A neutral Se vacancy (next to 1 Pt and 2 Sn) in a sheet of SnPtSe4 (under -2% of biaxial strain in its plane, 36-atom cell, from the pure elements) was studied in MACE-MPA-0 (machine-learned potential), where its formation energy equals 1.02 eV. Within DFT (r2SCAN), a neutral vacant germanium site (8-fold site) in PtNiGeSi (Pm, monoclinic) (32-atom supercell, referenced to the pure elements) (remark: doubtful: it includes the strain energy of another functional's geometry) is found to have a formation energy of 1.32 eV. A neutral Zn-on-Mg antisite in MgZn3O4 (Pm-3m) (32-atom cell, from the pure elements) was studied in PBEsol+D3 (remark: doubtful: it includes the strain energy of another functional's geometry), where its formation energy equals 2.94 eV. Within DFT (PBEsol), a neutral vacant nickel site in MgNiH2 (P4/mmm, tetragonal) (+1% biaxial epitaxial strain on (001) (ordered-phase indexing), 32-atom simulation cell, elemental phases as reference) is found to have a formation energy of 0.43 eV.